AM05 gives triclinic RbCN5O2 (space group P1, triclinic) a theoretical widest gap in the density of states around EF of 2.777 eV and a theoretical E_LUMO − E_HOMO of 2.777 eV.
hybrid DFT (HSE06) gives Ge substituting for Sb (site 3 of 4) in Na3InSb2 (space group P21/c) (1 in 16) (remark: doubtful) a theoretical widest gap in the density of states around EF of 0.309 eV, a net spin magnetisation per cell of 1 μ_B and a maximum local spin moment of 0.324 μ_B.
hybrid DFT (HSE06) gives a neutral Ba-on-Pb antisite in tetragonal BaPbCl4 (space group P4/mmm, tetragonal) (calculated in a cell of 24 atoms) a theoretical widest gap in the density of states around EF of 4.769 eV and a theoretical E_LUMO − E_HOMO of 4.769 eV.
r2SCAN+rVV10 gives Sn substituting for Fe in orthorhombic AgFeF4 (space group Cmcm, orthorhombic) (1 of 6 replaced) (remark: not the ground state) a theoretical widest gap in the density of states around EF of 1.073 eV and a theoretical E_LUMO − E_HOMO of 0.000 eV.